DFT results

KYZn6P5 (I4mm) by DFT-PBE → computed band gap 0.00 eV
GaBAs2 (P-6m2, #187), in the GaBP2 lattice by DFT-PBE → computed direct band gap 0.682 eV
SnGeN2 (I-42d), at 8 GPa by DFT-r2SCAN → lattice parameter along the a axis 5.514 angstrom, lattice constant c 7.107 angstrom, theoretical density 6.743 g/cc, average nearest-neighbour interatomic distance 2.015 angstrom, shortest bond length from Ge to its first coordination sphere 1.849 angstrom, longest center-to-vertex distance in the Ge coordination polyhedron 1.849 angstrom
ordered Ga0.5Al0.5N (R3m, #160), R3m site ordering, fraction of unlike pairs = 38% by PBEsol0 → computed band gap 4.55 eV